Simulation summary

HSEsol+SOC predicts that YCu3P (I4mm) (on the lattice of YRh3P) has a theoretical energy band gap of 0.0 eV.
DFT (PBEsol) gives Hf$_2$WAl$_3$ (No. 166) (under uniaxial strain of +3% in the [0001] direction) a theoretical energy band gap of 0.0 eV.